Simulation summary

## Sr2CuO2Br(11-20) surface in R-3m, 6.0 Å film
HSE06 results
mean distance to the nearest neighbour: 2.187 Å
distance between the film's outermost nuclei: 4.457 Å
shortest distance between two atoms: 1.798 Å

## ScPdCuSn in F-43m
r2SCAN results
lattice constant a: 6.464 Å

## BaAsP2 in P-1
PBEsol results
remark: doubtful: the gap is so narrow that the bands may be inverted
hole mass (harmonic mean over directions): 0.483 m_e

## Ta2Pt3S2Se8 in C2/m
r2SCAN+D3(BJ)-ATM results
density of states within about 0.4 eV of the Fermi level: 0.281 states/eV per atom

## Pd6SiSb2 in P31m, Pb substituting for Sb, 1 in 12
r2SCAN+rVV10 results
substitution energy: 0.18 eV

## Y2Sc2Ge2N(1 0 0) surface in I4/mmm, 8.5 Å film
LDA results
density of states within about 0.2 eV of the Fermi level: 0.653 states/eV per atom

## WInO4 (tungsten indium oxide) in P2_1/c, (0 0 1)-oriented surface, 8.0 Å film
HSE06 results
work function: 6.31 eV

## W-Zn-Al compound WZnAl2 in I-4m2, (1 0 0)-oriented surface, 3.7 Å film
PBEsol results
surface energy: 2.31 J/m2

## Ta-W-Mo compound TaW2Mo in Immm
HSE06 results
remark: doubtful: it includes the strain energy of another functional's geometry
formation energy: -0.13 eV/atom

## SrInGaO4 (strontium indium gallium oxide) in Imma
MACE-MPA-0 (machine-learned potential) results
transverse speed of sound in a polycrystal: 2.481 km/s
elastic Debye temperature: 342.2 K

## Nb-Ru compound Nb5Ru in P4/mmm, V_Nb⁰ defect (site 1 of 3), 24-atom cell, Nb-rich
PBEsol results
formation energy: 3.34 eV

## CrSeI in Pmmn
rVV10 results
shear modulus (Hill average): 19.95 GPa
Young's modulus (Hill average): 48.96 GPa
largest spin moment on one atom: 2.949 μB
Poisson's ratio (Hill average): 0.227

## K2ScRuO6 (potassium scandium ruthenium oxide) in Fm-3m
TPSS results
density of states within about 0.4 eV of the Fermi level: 0.403 states/eV per atom

## Fe5As (iron arsenide) in Cmmm, (0 1 0)-oriented surface, 5.9 Å film
HSE12s results
calculated band gap: 0.00 eV

## Ag-Cu-In compound Ag4CuIn in Cm
r2SCAN results
lattice constant a: 14.57 Å
lattice constant b: 3.005 Å
lattice constant c: 10.06 Å

## Ca-Y-Rh compound CaY4Rh5 in P4/mmm, (1 0 1)-oriented surface, 10.0 Å film
MS-B86bl results
density of states within about 0.2 eV of the Fermi level: 0.535 states/eV per atom

## Co4Pd3Mn2 in C2/m
HISS results
calculated band gap: 0.00 eV

## elemental silicon-I
GFN1-xTB (tight binding) results
calculated widest gap near the Fermi level: 0.585 eV
calculated gap between filled and empty levels: 0.585 eV
experiment: band gap 1.1 eV (crystalline)

## Ti3CN2 in P4/nmm
MACE-MPA-0 (machine-learned potential) results
lowest optical phonon at the zone centre (negative if imaginary): 129.1 cm⁻¹

## Bi3SbS2Se4 in Pm
rVV10 results
volume: 28.5 Å³/atom

## MnV3Cr3Ru in Pmmm
r2SCAN results
remark: doubtful: the cell and its end members may not have kept one structure
energy of mixing from V4Cr3Ru and Mn4Cr3Ru in the Pmmm structure: 80.46 meV/atom

## La-Rh-Co-Au compound La6Rh2CoAu in R3, V_Rh⁰ defect (next to 1 Au and 6 La), 30-atom cell, from the pure elements
HSE06 results
remark: doubtful: it includes the strain energy of another functional's geometry
formation energy: 1.85 eV

## BaAgCrTe3 (barium silver chromium telluride) in P2_1/m
HSE06 results
calculated widest gap near the Fermi level: 0.452 eV
calculated gap between filled and empty levels: 0.452 eV
largest spin moment on one atom: 3.508 μB

## Ca-La compound Ca4La in R-3m, V_Ca⁰ defect (next to 12 Ca), 35-atom cell
r2SCAN results
density of states within about 0.4 eV of the Fermi level: 1.296 states/eV per atom